compound, space group, system, method, remark, result
SnTeHBr, R3m, -, HSE06+D3(BJ), -, DOS near E_F (about ±0.2 eV) 0.270 states/eV per atom; Fermi-surface average of v_F 8.795 10⁵ m/s
CaLiRbSe2, I-4m2, -, DD-r2SCANH, -, calculated E_gap 4.47 eV
Pd3Cd2Si, R-3m, -, BEEF-vdW, -, average volume per atom 17.3 A^3/atom
Al2CuSe4, P-42m, -, rev-vdW-DF2, -, DOS near E_F (about ±0.2 eV) 0.592 states/eV per atom
Ga3Sc4Si5, Cm, -, HSE, -, DOS near E_F (about ±0.4 eV) 0.367 states/eV per atom
GaIn2Co3Sc6, Cmmm, -, PET-OMat-S (machine-learned potential), -, average volume per atom 18.3 A^3/atom
SeOF2, Pca21, at 8 GPa, GW (G0W0@r2SCAN), -, calculated E_gap 5.67 eV
α-cobalt, P63/mmc, shear strain of +3% between the [1-100] and [0001] directions, PET-OMat-S (machine-learned potential), -, strain energy E_s 2.424 meV per atom; σ_shear 2.381 GPa
HSF, P212121, -, HSE06+D3, -, average volume per atom 13.4 A^3/atom
K2TeO4 (potassium tellurate), I4/mmm, -, r2SCAN+rVV10, -, calculated E_gap 1.86 eV
SnCaSeO6, P312, -, HISS+SOC, without LO-TO splitting, top zone-centre optical mode 755 cm-1
TiMo3N4, P-6m2, -, r²SCAN, -, average volume per atom 9.9 A^3/atom
Mo2Ta3, I4/mmm, -, HSE, -, bulk modulus B 233 GPa
K4ICl7, P1, -, GGA-PBEsol, doubtful, hole conductivity effective mass (directional harmonic mean) 0.806 m_0
ordered Cd0.25Hg0.75Te, Amm2, shear strain of +1.8% between the [001] and [100] directions, r²SCAN, without LO-TO splitting, top zone-centre optical mode 141 cm-1
Ga3In2AsP4, R3m, -, MGGAC, -, hole conductivity effective mass (directional harmonic mean) 0.316 m_0